Calculated properties

Cd3Ag2Cu7 (space group P-4m2), on the lattice of Au3Ag2Cu7; AM05 (remark: doubtful); density of states within about 0.4 eV of the Fermi level 0.302 states/eV per atom
Sc3B5N8 (space group No. 156); revTPSS; density of states within about 0.4 eV of the Fermi level 0.272 states/eV per atom
Ga3B3N4P2 (space group P3m1), at 1.5 GPa; r2SCAN+rVV10; density of states within about 0.4 eV of the Fermi level 0.227 states/eV per atom
CoIr7Ti4 (space group No. 12); PBEsol; density of states within about 0.4 eV of the Fermi level 1.234 states/eV per atom